Compound, System, Functional, Remark, Stable defect charge from VBM to CBM of amorphous InGaZnO₄ [e]
an O vacancy with added SH near the interface of amorphous SiO2 on amorphous InGaZnO4 (model 2), 0.5 Å into the amorphous InGaZnO4 from interface 1, r²SCAN, one site in one model; shallow levels aren't counted; the passivant doesn't stay bonded at the defect, 1